| formula | case | method | quadrupole coupling eQVzz/h of ¹⁷O [MHz] | net spin on the atom (in its Voronoi cell) [electrons] |
|---|---|---|---|---|
| bixbyite indium oxide | native O interstitial neighboring a native O interstitial, charge +1, spin 1/2, about C1 symmetry, nucleus: O with 1 O at 1.46 Å and 2 In at 2.08 to 2.24 Å, part of the defect, 2.64 Å from the atom with the most spin | r2SCAN on HSE06 geometries | -19.5 | 0.056 |